Simulation summary

Task: estimate the ωB97X-D3(BJ) result for gaseous [(AlI3)2]⁺ (doublet, rearranged, cation of: aluminium triiodide dimer).
Answer: q_Hirshfeld per Al atom 0.26 e, least positive iodine partial atomic charge (Hirshfeld) -0.04 e, highest Hirshfeld charge on any I atom 0.14 e, Hirshfeld spin population on each Al atom 0.01, minimum Hirshfeld spin population on any I atom 0.00 and highest Hirshfeld atomic spin density on any I atom 0.47